Calculations on ordered Hf0.25Zr0.25Ti0.5Si0.75Ge0.25 in Pm, #6 with PET-OMAD-S (machine-learned potential) yield a shear modulus (VRH average) of 86.43 GPa, a VRH Young's modulus of 214.7 GPa, a maximum phonon frequency at Γ (simulation cell) of 420.1 1/cm, an energy of mixing ΔE_mix (reference states: HfTi3Si3Ge and HfZr3Si3Ge, both in space group Pm) of 12.55 meV per atom, a Voigt-Reuss-Hill Poisson ratio ν_VRH of 0.242 and a longitudinal sound velocity vl (polycrystalline) of 6.139 km s⁻¹.

Calculations on a (010)-oriented surface of SiC in Cm, #8 (5.8 Å thick film) with DFT (PBEsol) (remark: doubtful: the gap is so narrow that the bands may be crossed or inverted) yield a calculated Eg^dir of 0.159 eV. Experiment gives bulk SiC (3C, F-43m) a smallest direct gap of 6.0 eV (298 K).

Calculations on a (111)-oriented surface of AcH2 in Fm-3m, #225 (6.7 Å thick film) with LDA+SOC yield a vacuum work function of 2.52 eV.

Calculations on the (110) surface of RuCoAl2 in P4/mmm (4.1 Å film) with DFT (PBE) (remark: doubtful: it includes the strain energy of another functional's geometry) yield a γ_surf of 2.29 J/m^2.

With DFT (PBEsol), we obtain for a thin (10-10)-oriented layer of RuAl2 (approx. thickness: 15 Å, orientation: {211} (parent cubic basis), substitution: Ge for outermost Al) an electronic density of states near the Fermi level (within about 0.2 eV) of 0.600 states/eV per atom.

With DFT (PBEsol), we obtain for a (110)-oriented surface of NaCl-type CdSe (8.0 Å thick film) a calculated bandgap of 0.00 eV. In the lab, bulk CdSe (hexagonal, P63mc) shows a band gap of 1.74 eV.

Calculations on a (11-20)-oriented surface of wurtzite InSb (9.2 Å thick film) with revTPSS yield a calculated bandgap of 1.10 eV. As measured, bulk InSb (sphalerite, F-43m) has a band gap of 0.17 eV (300 K, direct).

With DFT (PBEsol), we obtain for a neutral Ga vacancy defect (VGa) in spinel CdGa2O4 in Fd-3m, #227 (28-atom cell, chemical potentials of the pure elements) a formation enthalpy of 9.10 eV.

With PET-MAD-S 1.6 (machine-learned potential), we obtain for TiRu2 in I41/amd a volume per atom of 14.3 Å³/atom.

Calculations on a (110)-oriented surface of rock-salt PbS (12.7 Å thick film) with DFT-LDA (remark: doubtful: it includes the strain energy of another functional's geometry) yield a γ_surf of 0.48 J/m^2.

Calculations on Sc3Ga5BAl3N12 in P31m, #157 with DFT (PBEsol) yield a volume per atom of 11.3 Å³/atom.

Calculations on ordered BeSi0.5Ge0.5As2 in I-4, #82 with DFT (PBEsol) yield an energy of mixing ΔE_mix (reference states: BeGeAs2 and BeSiAs2, both in space group I-42d) of 0.425 meV per atom.

With PBE+D3(BJ), we obtain for a two-dimensional (2D) nanosheet of 3R-MoSSe (3L) a ⟨dNN⟩ of 2.445 Å, a geometric thickness (center to center of the outermost atoms) of 15.57 Å and a mean interlayer distance of 6.163 Å.

With rev-vdW-DF2, we obtain for a (110)-oriented surface of NbP in I41md, #109 (7.1 Å thick film) a vacuum work function of 4.18 eV.

With DFT (PBEsol), we obtain for ordered In0.5Ga0.5As in Cm, #8 an a-axis lattice constant of 7.196 Å, a unit-cell parameter b of 4.154 Å, a c lattice constant of 7.223 Å, a density of 5.452 g/cm³, a ⟨dNN⟩ of 2.500 Å and an average distance from As to its 4 nearest neighbors of 2.549 Å.

Calculations on the (110) surface of rock-salt ZrC in Fm-3m (10.0 Å film) with optB86b-vdW (remark: doubtful: it includes the strain energy of another functional's geometry) yield a γ_surf of 3.59 J/m^2. When ZrC (Fm-3m) is measured, the mean surface energy is 0.9 J/m².

Calculations on a neutral Sn self-interstitial (Sn_i) in kesterite Cu2ZnSnS4 (32-atom cell, chemical potentials of the pure elements) with PET-MAD-S 1.6+D3(BJ) (machine-learned potential) yield a formation enthalpy of 2.71 eV.

Calculations on a (100)-oriented surface of ordered Mg0.5Zn0.5O in Pmn21, #31 (5.0 Å thick film) with PBE+D3(BJ) yield an electron affinity of 3.18 eV.

Calculations on the (001) surface of NbIrSi in Pnma (14.5 Å film) with DFT (PBEsol) yield an electronic density of states near the Fermi level (within about 0.2 eV) of 0.647 states/eV per atom.

With PBE+D3(BJ), we obtain for a two-dimensional (2D) nanosheet of 1T-SnSSe (2L) (remark: doubtful) an electron affinity of 5.03 eV.

Calculations on ordered Cd0.25Hg0.75S in P-43m, #215 with DFT (PBE) (remark: doubtful) yield a ΔEf of -0.30 eV per atom.

Calculations on P replacing Se (PSe) (8-fold site) in Cu3Se2 in Cmm2, #35 (1 out of 12) with r2SCAN meta-GGA (remark: doubtful: it includes the strain energy of another functional's geometry) yield a substitution energy of 0.34 eV.

Calculations on Nb replacing Zr (NbZr) (site 2 of 2) in ordered Hf0.25Zr0.75O2 in Amm2, #38 (1 out of 6) with mBJ yield a calculated widest band gap in the vicinity of the Fermi level of 3.141 eV and a calculated energy of the lowest unoccupied state relative to the highest occupied state of 1.087 eV.

Calculations on B replacing Ge (BGe) in ScGaGeSiO7 in P1, #1 (1 out of 4) with MACE-MPA-0 (machine-learned potential) yield a substitution energy of -0.30 eV.